Relaxed structures from a DFT study of these cases:
- tetraisopropoxohafnium adsorbed on a full inhibitor layer of bis(dimethylamino)dimethylsilane (bound by SiMe2(NMe2)2 + H* → SiC4H12N* + C2H7N; 1.7 per nm²) on amorphous HfO2 with 6.7 OH per nm²
- the reaction O-H* + Hf(OiPr)4 → O-Hf(OiPr)3* + iPrOH (Hf(OiPr)4 = tetraisopropoxohafnium) at a full inhibitor layer of bis(dimethylamino)dimethylsilane (bound by SiMe2(NMe2)2 + H* → SiC4H12N* + C2H7N; 1.7 per nm²) on amorphous HfO2 with 6.7 OH per nm²
- the reaction O-[C4H12NSi]* + Hf(OiPr)4 → O-Hf(OiPr)3* + [C4H12NSi]OiPr (Hf(OiPr)4 = tetraisopropoxohafnium) at a full inhibitor layer of bis(dimethylamino)dimethylsilane (bound by SiMe2(NMe2)2 + H* → SiC4H12N* + C2H7N; 1.7 per nm²) on amorphous HfO2 with 6.7 OH per nm²
- tetraisopropoxohafnium adsorbed on a full inhibitor layer of bis(dimethylamino)dimethylsilane (bound by SiMe2(NMe2)2 + H* → SiC4H12N* + C2H7N; 1.7 per nm²), less one molecule per cell, on amorphous HfO2 with 6.7 OH per nm²
- the reaction O-H* + Hf(OiPr)4 → O-Hf(OiPr)3* + iPrOH (Hf(OiPr)4 = tetraisopropoxohafnium) at a full inhibitor layer of bis(dimethylamino)dimethylsilane (bound by SiMe2(NMe2)2 + H* → SiC4H12N* + C2H7N; 1.7 per nm²), less one molecule per cell, on amorphous HfO2 with 6.7 OH per nm²
- the reaction O-[C4H12NSi]* + Hf(OiPr)4 → O-Hf(OiPr)3* + [C4H12NSi]OiPr (Hf(OiPr)4 = tetraisopropoxohafnium) at a full inhibitor layer of bis(dimethylamino)dimethylsilane (bound by SiMe2(NMe2)2 + H* → SiC4H12N* + C2H7N; 1.7 per nm²), less one molecule per cell, on amorphous HfO2 with 6.7 OH per nm²

They can include metastable forms and reference structures, such as a clean host or a free molecule. Learned potentials proposed many of the starting structures, and made any amorphous part.

A slab (C20H64Hf29N2O67Si2), relaxed in r2SCAN+rVV10 with the first 49 atoms held:
184
Lattice="11.0452 0 0 -0.3012 10.8186 0 0 0 35" pbc="T T F"
H 3.936 6.808 6
O 4.147 7.473 6.655
H 0.503 1.544 7.021
H 2.618 3.776 7.005
O 1.034 0.885 7.479
O 1.971 3.436 7.627
H 6.892 8.544 7.691
O 1.544 9.102 7.869
O 9.528 8.735 8.066
Hf 3.057 7.979 8.209
H 4.377 10.627 8.22
O 2.018 6.307 8.3
O 4.565 9.685 8.311
O 6.901 8.257 8.61
Hf -0.088 9.996 8.559
O 10.165 4.413 8.75
Hf 2.333 1.742 8.914
O 4.261 1.958 8.916
Hf 1.026 4.792 8.981
H 6.879 6.044 8.958
O 9.872 0.572 9.287
O 6.962 5.309 9.578
O 7.571 2.533 9.751
Hf 8.725 8.243 9.782
O 1.72 0.124 9.932
Hf 5.617 9.168 10.042
O 1.548 3.061 10.13
Hf 8.717 4.309 10.109
O 3.958 7.954 10.117
Hf 5.618 2.347 10.356
O 9.403 6.454 10.389
O 10.53 9.066 10.431
O 5.564 0.263 10.567
Hf 8.797 1.012 10.78
O 7.66 9.826 10.836
O 0.983 5.385 10.872
O 5.046 4.194 10.951
O 6.887 7.56 10.973
O 9.74 2.813 11.216
Hf 6.206 5.764 11.69
O 1.466 8.172 11.661
Hf 0.733 10.249 11.7
Hf -0.152 6.857 11.828
Hf 0.517 3.438 11.92
O 7.726 4.499 11.956
O 4.279 2.079 12.061
O 6.846 1.814 12.203
Hf 3.387 7.977 12.179
O 5.192 9.052 12.168
O 9.964 0.172 12.265
O 4.181 6.119 12.344
O 0.995 1.488 12.352
O 2.788 10.183 12.545
Hf 5.149 0.297 12.632
O 10.293 5.04 12.601
Hf 7.386 8.707 12.736
Hf 4.041 3.969 12.816
O 9.41 8.1 12.788
O 2.077 3.969 13.148
O 6.752 6.898 13.464
O 6.694 10.467 13.482
Hf 7.491 3.143 13.595
O 5.807 4.296 13.612
O 0.454 9.91 13.732
O 0.381 6.878 13.921
Hf 10.792 1.066 13.997
O -0.056 3.158 14.222
O 3.017 8.119 14.239
O 8.866 1.741 14.272
O 4.443 0.088 14.529
Hf 10.236 5.159 14.587
Hf 10.158 8.602 14.744
O 8.293 4.711 14.817
O 7.952 8.778 14.825
Hf 2.252 10.081 14.767
H 5.801 4.906 14.928
O 3.874 2.793 14.962
Hf 7.907 0.147 15.135
O 1.567 1.222 15.093
O 6.555 1.886 15.061
Hf 1.886 3.32 15.114
O 3.24 5.229 15.06
Hf 7.43 6.725 15.361
Hf 1.942 6.803 15.365
O 9.627 10.527 15.396
O 9.467 6.851 15.635
O 0.764 5.048 15.824
O 5.886 5.362 15.848
O 1.004 8.624 15.86
Hf 4.886 1.396 16.003
O 6.227 10.759 16.695
O 3.103 10.721 16.772
Hf 4.2 4.829 16.863
O 6.633 7.734 16.913
H 6.13 9.819 16.942
O 2.426 3.618 17.191
O 2.961 6.592 17.191
O 4.989 2.921 17.429
H 7.725 4.188 17.445
H 1.701 4.198 17.467
H 6.074 7.24 17.526
H 7.847 2.452 17.684
H 0.646 0.728 17.821
H 3.019 7.388 17.79
H 0.117 9.804 17.837
H 5.635 3.025 18.207
C 7.886 3.418 18.202
Si 2.478 10.464 18.275
C 0.629 10.625 18.338
O 5.109 5.496 18.545
H 8.885 3.526 18.637
H 5.021 9.294 18.662
H 0.696 5.75 18.785
H 8.103 6.439 18.803
N 2.963 8.852 18.846
H 10.136 5.054 19.015
H 3.221 1.918 19.123
H 0.834 3.268 19.085
N 6.841 3.47 19.229
C 4.34 8.787 19.348
C 3.503 0.912 19.443
H 4.656 7.742 19.424
H 1.048 8.174 19.404
H 0.273 10.695 19.371
H 4.593 0.877 19.512
C 0.051 5.228 19.497
Si 6.197 5.062 19.671
H 7.16 1.464 19.752
C 7.573 6.316 19.75
C 2.056 8.233 19.815
H 2.735 4.65 19.893
C 0.692 3.929 19.952
H 2.392 7.214 20.034
H 7.179 7.301 20.017
C 7.07 2.443 20.238
H 8.699 9.795 20.242
H 4.445 9.255 20.339
H 3.095 0.748 20.446
H -0.109 5.886 20.357
H 8.305 6.027 20.509
C 2.042 4.184 20.598
H 8.003 2.609 20.797
H 2.015 8.781 20.769
H 6.24 2.4 20.944
H 2.484 3.25 20.947
O 10.886 3.249 20.855
C 5.393 4.911 21.343
C 8.84 9.953 21.322
H 4.673 4.093 21.389
H 10.713 8.884 21.394
O 9.774 0.378 21.494
H 1.924 4.854 21.456
H 4.848 5.835 21.558
H 6.855 10.768 21.599
H 9.291 7.867 21.689
C 9.732 8.849 21.87
H 6.96 9.019 21.856
C 7.479 9.97 22.002
H 6.126 4.764 22.138
Hf 10.712 1.893 22.22
H 4.013 1.793 22.381
H 8.553 4.654 22.404
H 2.884 10.224 22.428
O 1.403 1.367 22.856
H 9.865 8.98 22.948
H 7.603 10.138 23.075
H 7.072 2.709 23.273
C 3.67 1.923 23.411
C 8.83 4.854 23.443
H 9.834 5.283 23.444
C 2.54 10.366 23.455
H 3.393 2.969 23.552
H 1.669 9.729 23.618
C 2.487 1.008 23.683
O 9.704 2.635 23.685
H 8.136 5.59 23.853
H 4.5 1.69 24.081
H 3.338 10.049 24.13
C 8.799 3.56 24.241
C 7.41 2.942 24.285
H 2.172 1.139 24.729
H 6.691 3.626 24.742
H 7.425 2.016 24.862
H 9.128 3.766 25.269

A slab (C20H64Hf29N2O67Si2), relaxed in r2SCAN+rVV10 with the first 49 atoms held:
184
Lattice="11.0452 0 0 -0.3012 10.8186 0 0 0 35" pbc="T T F"
H 3.936 6.808 6
O 4.147 7.473 6.655
H 0.503 1.544 7.021
H 2.618 3.776 7.005
O 1.034 0.885 7.479
O 1.971 3.436 7.627
H 6.892 8.544 7.691
O 1.544 9.102 7.869
O 9.528 8.735 8.066
Hf 3.057 7.979 8.209
H 4.377 10.627 8.22
O 2.018 6.307 8.3
O 4.565 9.685 8.311
O 6.901 8.257 8.61
Hf -0.088 9.996 8.559
O 10.165 4.413 8.75
Hf 2.333 1.742 8.914
O 4.261 1.958 8.916
Hf 1.026 4.792 8.981
H 6.879 6.044 8.958
O 9.872 0.572 9.287
O 6.962 5.309 9.578
O 7.571 2.533 9.751
Hf 8.725 8.243 9.782
O 1.72 0.124 9.932
Hf 5.617 9.168 10.042
O 1.548 3.061 10.13
Hf 8.717 4.309 10.109
O 3.958 7.954 10.117
Hf 5.618 2.347 10.356
O 9.403 6.454 10.389
O 10.53 9.066 10.431
O 5.564 0.263 10.567
Hf 8.797 1.012 10.78
O 7.66 9.826 10.836
O 0.983 5.385 10.872
O 5.046 4.194 10.951
O 6.887 7.56 10.973
O 9.74 2.813 11.216
Hf 6.206 5.764 11.69
O 1.466 8.172 11.661
Hf 0.733 10.249 11.7
Hf -0.152 6.857 11.828
Hf 0.517 3.438 11.92
O 7.726 4.499 11.956
O 4.279 2.079 12.061
O 6.846 1.814 12.203
Hf 3.387 7.977 12.179
O 5.192 9.052 12.168
O 9.969 0.177 12.263
O 4.181 6.122 12.346
O 0.998 1.492 12.356
O 2.785 10.187 12.549
Hf 5.157 0.299 12.63
O 10.292 5.04 12.601
Hf 7.385 8.701 12.741
Hf 4.038 3.96 12.82
O 9.41 8.102 12.794
O 2.07 3.992 13.151
O 6.751 6.897 13.468
O 6.702 10.467 13.481
Hf 7.491 3.151 13.59
O 5.806 4.299 13.612
O 0.453 9.911 13.733
O 0.386 6.878 13.92
Hf 10.793 1.068 14
O -0.054 3.16 14.227
O 3.015 8.119 14.24
O 8.866 1.745 14.277
O 4.459 0.072 14.525
Hf 10.241 5.16 14.587
Hf 10.159 8.605 14.749
O 8.294 4.72 14.809
O 7.942 8.773 14.84
Hf 2.255 10.086 14.76
O 3.856 2.77 14.887
H 5.772 4.93 14.932
O 6.555 1.891 15.049
Hf 7.905 0.15 15.137
O 1.562 1.222 15.097
Hf 1.887 3.328 15.114
O 3.236 5.228 15.086
Hf 7.445 6.72 15.374
Hf 1.937 6.808 15.367
O 9.623 10.527 15.398
O 9.481 6.85 15.633
O 0.764 5.049 15.835
O 5.862 5.394 15.845
O 1.003 8.633 15.864
Hf 4.873 1.421 15.973
O 6.224 10.793 16.704
O 3.116 10.757 16.757
Hf 4.193 4.892 16.899
O 6.749 7.656 17.014
H 6.118 9.873 17.004
H 7.894 3.223 17.084
O 2.456 3.608 17.199
O 2.97 6.643 17.192
O 5.022 2.975 17.372
H 1.719 4.152 17.513
H 7.942 4.896 17.624
H 6.185 7.164 17.626
H 0.106 10.133 17.722
H 2.988 7.466 17.765
H 0.79 1.017 17.958
H 5.79 3.135 18.012
C 8.037 3.863 17.962
C 0.978 0.009 18.338
H 9.059 3.724 18.335
Si 2.502 10.516 18.262
O 5.13 5.503 18.594
N 2.861 8.864 18.799
H 4.956 9.123 18.778
H 7.188 1.488 18.857
N 7.042 3.579 18.994
H 3.448 1.906 19.143
H 0.87 8.222 19.08
H 0.241 5.028 19.172
H 8.165 8.872 19.225
H 8.964 10.448 19.338
H 4.744 0.751 19.448
C 3.659 0.875 19.435
H 7.992 6.583 19.365
C 4.181 8.694 19.418
H 0.311 10.768 19.367
H 4.403 7.628 19.529
C 7.258 2.28 19.614
C 1.817 8.241 19.619
Si 6.168 4.927 19.713
H 7.242 10.29 19.728
H 2.098 7.211 19.845
C 8.215 9.798 19.798
H 2.133 3.514 19.893
H 10.732 2.762 20.007
H 8.247 2.2 20.079
H 2.549 5.221 20.07
C 0.422 4.788 20.234
C 7.359 6.271 20.199
H 6.502 2.087 20.374
C 1.886 4.432 20.43
H 4.252 9.172 20.406
H 3.294 0.725 20.456
H 6.824 7.158 20.549
C 10.566 3.635 20.645
H 9.519 3.932 20.572
H 1.66 8.758 20.579
H 4.575 3.461 20.928
O 0.096 5.926 20.987
H 8.012 5.935 21.01
C 5.262 4.268 21.198
O 9.73 8.739 21.338
C 8.563 9.53 21.254
H 2.087 4.276 21.493
H 9.882 0.58 21.594
H 4.668 5.068 21.648
H 10.773 3.351 21.68
H 7.733 8.971 21.715
C 9.069 -0.001 22.038
H 8.163 0.61 22.03
H 5.945 3.893 21.964
H 3.482 7.49 22.141
Hf 10.604 7.27 22.248
H 2.631 9.907 22.275
H 8.198 4.2 22.834
H 6.703 6.286 23.066
H 9.027 10.599 23.076
C 3.438 7.455 23.233
O 1.087 7.909 23.228
C 2.538 9.81 23.359
H 3.261 6.421 23.536
O 9.342 6.515 23.472
H 4.406 7.772 23.63
C 2.319 8.354 23.737
H 1.694 10.419 23.687
H 3.45 10.199 23.817
C 8.468 4.323 23.886
H 9.47 3.918 24.03
C 7.04 6.393 24.099
C 8.428 5.796 24.263
H 7.055 7.455 24.348
H 7.77 3.745 24.494
H 6.319 5.893 24.749
H 2.275 8.28 24.833
H 8.737 5.902 25.313

A slab (C8H36Hf28N2O63Si2), relaxed in r2SCAN+rVV10 with the first 49 atoms held:
139
Lattice="11.0452 0 0 -0.3012 10.8186 0 0 0 30" pbc="T T F"
H 3.936 6.808 6
O 4.147 7.473 6.655
H 0.503 1.544 7.021
H 2.618 3.776 7.005
O 1.034 0.885 7.479
O 1.971 3.436 7.627
H 6.892 8.544 7.691
O 1.544 9.102 7.87
O 9.528 8.735 8.066
Hf 3.057 7.979 8.209
H 4.377 10.627 8.22
O 2.018 6.307 8.3
O 4.565 9.685 8.312
O 6.901 8.257 8.61
Hf -0.088 9.996 8.559
O 10.165 4.413 8.75
Hf 2.333 1.742 8.914
O 4.261 1.958 8.916
Hf 1.026 4.792 8.981
H 6.879 6.044 8.958
O 9.872 0.572 9.287
O 6.962 5.309 9.578
O 7.571 2.533 9.751
Hf 8.725 8.243 9.782
O 1.72 0.124 9.932
Hf 5.617 9.168 10.042
O 1.548 3.061 10.13
Hf 8.717 4.309 10.109
O 3.958 7.954 10.117
Hf 5.618 2.347 10.356
O 9.403 6.454 10.389
O 10.53 9.066 10.431
O 5.564 0.263 10.567
Hf 8.797 1.012 10.78
O 7.66 9.826 10.836
O 0.983 5.385 10.872
O 5.046 4.194 10.951
O 6.887 7.56 10.973
O 9.74 2.813 11.216
Hf 6.206 5.764 11.69
O 1.466 8.172 11.661
Hf 0.733 10.249 11.7
Hf -0.152 6.857 11.828
Hf 0.517 3.438 11.92
O 7.726 4.499 11.956
O 4.279 2.079 12.061
O 6.846 1.814 12.203
Hf 3.387 7.977 12.179
O 5.192 9.052 12.168
O 9.964 0.172 12.265
O 4.178 6.118 12.344
O 0.994 1.487 12.351
O 2.788 10.186 12.548
Hf 5.151 0.299 12.632
O 10.292 5.037 12.599
Hf 7.384 8.703 12.739
Hf 4.037 3.97 12.815
O 9.41 8.102 12.791
O 2.073 3.964 13.152
O 6.749 6.897 13.465
O 6.694 10.466 13.484
Hf 7.491 3.145 13.594
O 5.805 4.293 13.607
O 0.456 9.911 13.732
O 0.386 6.875 13.914
Hf 10.793 1.066 13.996
O -0.058 3.155 14.226
O 3.019 8.121 14.238
O 8.866 1.74 14.271
O 4.448 0.096 14.53
Hf 10.239 5.158 14.584
Hf 10.159 8.604 14.743
O 8.293 4.712 14.816
O 7.944 8.774 14.835
Hf 2.256 10.085 14.764
H 5.787 4.922 14.911
O 3.872 2.798 14.971
Hf 7.906 0.149 15.135
O 1.567 1.221 15.094
O 6.558 1.887 15.06
Hf 1.882 3.322 15.122
O 3.235 5.226 15.056
Hf 7.442 6.72 15.37
Hf 1.94 6.804 15.36
O 9.625 10.525 15.395
O 9.48 6.85 15.627
O 0.764 5.047 15.826
O 5.87 5.381 15.829
O 1.002 8.626 15.857
Hf 4.889 1.405 16.006
O 6.232 10.777 16.708
O 3.114 10.724 16.771
Hf 4.198 4.839 16.858
O 6.721 7.663 16.99
H 6.126 9.85 16.986
O 2.433 3.612 17.207
O 2.968 6.603 17.175
O 5.028 2.944 17.42
H 1.71 4.179 17.512
H 7.663 4.604 17.531
H 8.152 2.921 17.622
H 6.143 7.164 17.584
H 3.007 7.401 17.772
H 0.114 9.964 17.752
H 0.729 0.871 17.874
H 5.727 3.061 18.149
C 7.968 3.819 18.224
Si 2.489 10.476 18.275
C 0.651 10.719 18.324
O 5.114 5.527 18.532
H 8.91 4.113 18.707
H 4.979 9.215 18.707
N 2.905 8.842 18.832
H 3.258 1.896 19.191
N 6.901 3.569 19.196
H 0.954 8.196 19.289
C 3.587 0.885 19.439
H 4.68 0.872 19.393
H 7.793 6.705 19.399
H 4.547 7.671 19.436
C 4.264 8.725 19.37
H 0.276 10.726 19.351
H 7.492 1.586 19.551
C 1.945 8.212 19.742
Si 6.03 5.004 19.765
H 2.249 7.177 19.931
C 7.269 2.499 20.116
C 7.242 6.327 20.264
H 4.359 9.176 20.369
H 3.296 0.67 20.473
H 8.161 2.747 20.71
H 6.731 7.179 20.72
H 1.882 8.722 20.715
H 6.447 2.282 20.797
H 4.315 3.637 20.909
H 7.966 5.948 20.991
C 4.958 4.474 21.19
H 4.31 5.307 21.475
H 5.531 4.185 22.074

A slab (C20H64Hf29N2O67Si2), relaxed in r2SCAN+rVV10 with the first 49 atoms held:
184
Lattice="11.0452 0 0 -0.3012 10.8186 0 0 0 35" pbc="T T F"
H 3.936 6.808 6
O 4.147 7.473 6.655
H 0.503 1.544 7.021
H 2.618 3.776 7.005
O 1.034 0.885 7.479
O 1.971 3.436 7.627
H 6.892 8.544 7.691
O 1.544 9.102 7.869
O 9.528 8.735 8.066
Hf 3.057 7.979 8.209
H 4.377 10.627 8.22
O 2.018 6.307 8.3
O 4.565 9.685 8.311
O 6.901 8.257 8.61
Hf -0.088 9.996 8.559
O 10.165 4.413 8.75
Hf 2.333 1.742 8.914
O 4.261 1.958 8.916
Hf 1.026 4.792 8.981
H 6.879 6.044 8.958
O 9.872 0.572 9.287
O 6.962 5.309 9.578
O 7.571 2.533 9.751
Hf 8.725 8.243 9.782
O 1.72 0.124 9.932
Hf 5.617 9.168 10.042
O 1.548 3.061 10.13
Hf 8.717 4.309 10.109
O 3.958 7.954 10.117
Hf 5.618 2.347 10.356
O 9.403 6.454 10.389
O 10.53 9.066 10.431
O 5.564 0.263 10.567
Hf 8.797 1.012 10.78
O 7.66 9.826 10.836
O 0.983 5.385 10.872
O 5.046 4.194 10.951
O 6.887 7.56 10.973
O 9.74 2.813 11.216
Hf 6.206 5.764 11.69
O 1.466 8.172 11.661
Hf 0.733 10.249 11.7
Hf -0.152 6.857 11.828
Hf 0.517 3.438 11.92
O 7.726 4.499 11.956
O 4.279 2.079 12.061
O 6.846 1.814 12.203
Hf 3.387 7.977 12.179
O 5.192 9.052 12.168
O 9.973 0.178 12.249
O 1.006 1.507 12.366
O 4.154 6.127 12.376
Hf 5.172 0.311 12.64
O 10.294 5.045 12.602
O 2.775 10.185 12.555
Hf 4.034 3.934 12.782
O 9.395 8.104 12.777
Hf 7.365 8.693 12.755
O 2.069 4.115 13.223
O 6.735 6.894 13.474
O 6.673 10.463 13.502
Hf 7.439 3.17 13.616
O 5.784 4.352 13.577
O 0.427 9.904 13.736
O 0.384 6.901 13.919
Hf 10.722 1.048 13.981
O -0.086 3.133 14.199
O 8.81 1.73 14.282
O 2.983 8.135 14.259
O 4.398 0.203 14.507
Hf 10.289 5.154 14.577
O 3.842 2.968 14.748
Hf 10.091 8.605 14.728
Hf 2.253 10.127 14.742
O 8.337 4.685 14.81
O 7.934 8.77 14.822
O 6.47 1.924 15.016
O 1.508 1.196 15.073
Hf 1.848 3.211 15.104
Hf 7.835 0.165 15.168
H 5.73 4.84 15.21
Hf 7.416 6.643 15.384
O 9.576 10.534 15.397
Hf 1.872 6.943 15.451
O 9.488 6.828 15.609
O 0.928 5.013 15.724
O 0.969 8.661 15.913
Hf 4.757 1.575 15.993
O 5.938 5.323 16.046
O 3.317 6.103 16.47
O 3.348 0.06 16.701
O 6.407 0.067 16.691
O 2.791 3.17 16.99
H 8.7 3.72 17.048
O 6.839 7.688 16.982
H 5.936 9.997 17.044
H 4.309 8.243 17.377
H 8.67 2.013 17.497
O 5.318 2.913 17.468
H 0.082 10.553 17.497
Hf 4.35 4.802 17.553
H 6.428 7.171 17.689
H 2.327 3.171 17.839
H 6.259 3.03 17.863
C 8.72 3.035 17.896
H 9.002 5.995 17.889
H 1.724 7.137 18.111
H 0.802 1.282 18.237
Si 2.444 10.602 18.23
C 0.936 0.199 18.315
H 9.681 3.129 18.423
C 4.073 8.47 18.424
N 2.717 8.956 18.621
N 7.568 3.267 18.766
O 5.858 5.492 18.809
H 4.807 9.199 18.787
C 8.74 5.963 18.948
C 1.724 7.94 18.871
H 0.726 8.377 18.883
H 4.225 7.556 19.001
H 7.256 1.221 19.128
O 3.208 4.699 19.144
H 4.841 0.64 19.257
H 3.614 1.897 19.285
H 8.567 6.998 19.256
H 0.188 10.702 19.261
C 3.772 0.823 19.397
Si 7.273 4.909 19.398
H 9.621 5.595 19.488
C 7.37 2.15 19.696
H 1.9 7.437 19.829
H 10.885 1.949 20.284
H 6.459 2.305 20.276
H 4.886 6.073 20.32
H 3.53 0.564 20.43
H 8.213 2.031 20.389
O 1.455 3.029 20.883
H 10.634 7.446 20.944
H 3.782 8.87 20.941
Hf 2.679 4.539 21.036
O 4.255 6.239 21.052
C 0.353 2.231 21.216
H 1.522 0.41 21.326
C 7.156 4.803 21.252
H 10.106 3.919 21.54
H 6.202 4.39 21.588
H 5.763 7.502 21.638
H 7.957 4.189 21.667
H 7.264 5.802 21.685
C 0.787 0.952 21.921
O 1.486 5.83 21.892
H 0.69 8.421 21.926
C 3.862 8.455 21.946
C 4.759 7.233 21.985
C -0.088 7.654 21.965
H 10.972 0.297 22.083
C 10.427 3.024 22.074
O 4.003 3.618 22.167
H 9.546 2.431 22.333
H 2.861 8.179 22.278
H 5.98 1.868 22.47
H 10.107 8.055 22.522
H 3.515 1.669 22.564
C 0.429 6.386 22.63
H 4.251 9.227 22.614
H 10.646 5.663 22.653
H 1.23 1.185 22.892
H 10.916 3.337 23.001
C 4.006 2.524 23.054
C 5.44 2.134 23.379
H 5.475 5.745 23.385
C 4.832 6.623 23.37
H 3.833 6.319 23.689
H 5.96 2.971 23.853
H 5.466 1.28 24.059
H 2.201 3.162 24.056
C 0.866 6.639 24.066
H 1.652 7.397 24.102
H 5.211 7.36 24.081
C 3.225 2.877 24.312
H 1.254 5.721 24.512
H 0.026 6.99 24.67
H 3.698 3.723 24.818
H 3.183 2.035 25.007

A slab (C17H56Hf29N2O66Si2), relaxed in r2SCAN+rVV10 with the first 49 atoms held:
172
Lattice="11.0452 0 0 -0.3012 10.8186 0 0 0 35" pbc="T T F"
H 3.936 6.808 6
O 4.147 7.473 6.655
H 0.503 1.544 7.021
H 2.618 3.776 7.005
O 1.034 0.885 7.479
O 1.971 3.436 7.627
H 6.892 8.544 7.691
O 1.544 9.102 7.869
O 9.528 8.735 8.066
Hf 3.057 7.979 8.209
H 4.377 10.627 8.22
O 2.018 6.307 8.3
O 4.565 9.685 8.311
O 6.901 8.257 8.61
Hf -0.088 9.996 8.559
O 10.165 4.413 8.75
Hf 2.333 1.742 8.914
O 4.261 1.958 8.916
Hf 1.026 4.792 8.981
H 6.879 6.044 8.958
O 9.872 0.572 9.287
O 6.962 5.309 9.578
O 7.571 2.533 9.751
Hf 8.725 8.243 9.782
O 1.72 0.124 9.932
Hf 5.617 9.168 10.042
O 1.548 3.061 10.13
Hf 8.717 4.309 10.109
O 3.958 7.954 10.117
Hf 5.618 2.347 10.356
O 9.403 6.454 10.389
O 10.53 9.066 10.431
O 5.564 0.263 10.567
Hf 8.797 1.012 10.78
O 7.66 9.826 10.836
O 0.983 5.385 10.872
O 5.046 4.194 10.951
O 6.887 7.56 10.973
O 9.74 2.813 11.216
Hf 6.206 5.764 11.69
O 1.466 8.172 11.661
Hf 0.733 10.249 11.7
Hf -0.152 6.857 11.828
Hf 0.517 3.438 11.92
O 7.726 4.499 11.956
O 4.279 2.079 12.061
O 6.846 1.814 12.203
Hf 3.387 7.977 12.179
O 5.192 9.052 12.168
O 9.976 0.18 12.249
O 1.008 1.51 12.37
O 4.152 6.125 12.377
Hf 5.165 0.307 12.64
O 10.297 5.044 12.606
O 2.779 10.189 12.555
Hf 4.032 3.929 12.778
O 9.392 8.108 12.768
Hf 7.363 8.697 12.751
O 2.071 4.11 13.225
O 6.738 6.895 13.468
O 6.666 10.464 13.506
Hf 7.448 3.169 13.617
O 5.785 4.341 13.561
O 0.432 9.91 13.736
O 0.372 6.914 13.916
Hf 10.727 1.049 13.985
O -0.084 3.135 14.213
O 8.813 1.724 14.277
O 2.981 8.14 14.252
O 4.395 0.211 14.515
Hf 10.29 5.161 14.582
Hf 10.09 8.603 14.72
O 3.848 2.969 14.774
O 8.338 4.684 14.814
O 7.937 8.775 14.813
Hf 2.253 10.132 14.751
O 6.481 1.925 15.027
O 1.516 1.196 15.083
Hf 1.853 3.214 15.112
H 5.697 4.874 15.096
Hf 7.84 0.16 15.168
Hf 7.407 6.654 15.381
O 9.58 10.534 15.397
Hf 1.875 6.962 15.457
O 9.484 6.833 15.613
O 0.944 5.035 15.711
O 5.883 5.344 15.948
O 0.967 8.673 15.912
Hf 4.783 1.562 16.008
O 3.307 6.209 16.54
O 3.355 0.039 16.736
O 6.408 0.058 16.694
O 2.756 3.271 17.007
O 6.801 7.711 16.953
H 5.938 9.984 17.039
H 8.662 3.744 17.163
H 0.013 10.623 17.432
O 5.306 2.921 17.485
Hf 4.396 4.86 17.513
H 8.6 2.037 17.608
H 6.41 7.183 17.667
H 2.255 3.351 17.829
H 6.217 3.032 17.934
C 8.674 3.057 18.011
H 9.027 6.039 18.02
H 4.237 7.906 18.027
H 0.78 1.343 18.153
Si 2.377 10.607 18.244
C 0.875 0.257 18.251
H 1.677 7.11 18.258
H 9.642 3.135 18.528
O 5.931 5.559 18.62
H 0.535 8.428 18.563
N 2.552 8.978 18.761
N 7.535 3.312 18.891
C 1.487 8.003 18.876
C 3.887 8.423 18.928
C 8.737 6.017 19.074
H 3.558 1.936 19.206
O 3.312 4.77 19.178
H 4.606 9.214 19.161
H 0.102 10.788 19.194
H 7.242 1.274 19.306
Si 7.223 4.988 19.422
H 8.545 7.055 19.36
H 4.662 0.617 19.539
C 3.603 0.873 19.454
H 9.603 5.663 19.64
C 7.342 2.221 19.848
H 3.911 7.705 19.754
H 1.382 7.641 19.909
H 3.155 0.748 20.445
H 6.425 2.378 20.417
H 8.179 2.122 20.552
H 0.105 1.736 20.737
O 0.724 4.305 20.815
H 9.804 3.804 20.926
Hf 2.597 4.82 20.965
C 6.839 4.976 21.246
H 5.886 4.479 21.447
C 10.718 3.695 21.528
H 2.653 8.548 21.473
H 6.749 6.008 21.596
C -0.039 2.213 21.707
H 7.611 4.487 21.845
O 2.776 6.541 21.803
O 3.475 3.492 22.06
H 4.974 7.974 22.098
H 10.185 1.711 22.224
H 4.763 1.228 22.295
H 0.876 2.08 22.293
C 2.832 7.854 22.307
H 10.315 5.466 22.695
H 5.898 2.496 22.79
C 10.508 4.405 22.857
H 0.762 7.835 22.909
C 4.218 8.121 22.87
C 5 1.946 23.081
H 4.295 9.147 23.239
C 3.84 2.908 23.288
C 1.739 8.046 23.345
H 9.665 3.977 23.406
H 0.36 4.307 23.477
H 2.976 2.333 23.656
H 4.427 7.436 23.695
H 1.737 9.072 23.72
H 5.216 1.401 24.002
H 5.033 4.571 23.953
H 1.897 7.367 24.187
C 4.175 3.991 24.301
H 3.332 4.673 24.428
H 4.42 3.556 25.273
